At the PBE+D3(BJ) level, a two-dimensional (2D) nanosheet of HfSnS3Se (space group Cm, monoclinic) (1 layer) (remark: doubtful) shows an electron affinity (EA) of 6.2 eV.
According to optB88-vdW, a two-dimensional (2D) nanosheet of Mo3SSe5 (space group Cm, monoclinic) (3 layers) (remark: doubtful) has an electron affinity (EA) of 4.0 eV.
According to HSE06@PBE, Ta2O5(0 1 0) surface (space group Cmmm, orthorhombic) (19.7 Å film) has an electron affinity (EA) of 4.1 eV. Experiment gives Ta2O5 (phase not stated) an electron affinity of 3.3 eV.
According to GGA-PBE, Cs5ClBr4(1 0 0) surface (space group I4/m, tetragonal) (22.6 Å film) has an electron affinity (EA) of 0.8 eV.
At the GGA-PBE level, Cd4SSeTe2(0 1 0) surface (space group Cm, monoclinic) (6.6 Å film) shows an electron affinity (EA) of 3.9 eV.
According to r2SCAN+D3(BJ), a two-dimensional (2D) nanosheet of BiSbSeTe2 (space group R3m, rhombohedral) (1 layer) (remark: doubtful) has an electron affinity (EA) of 4.1 eV.
According to GGA-PBEsol, the (0001) surface of α-quartz SiO2 (space group P3221) (5.5 Å film) has an electron affinity (EA) of 5.0 eV. In experiments on SiO2 (phase not stated), the electron affinity is 0.9 eV.
At the r²SCAN level, SnSiGe2(1 1 0) surface (space group I-42d, tetragonal) (6.3 Å film, hydrogen-capped) shows an electron affinity (EA) of 3.2 eV.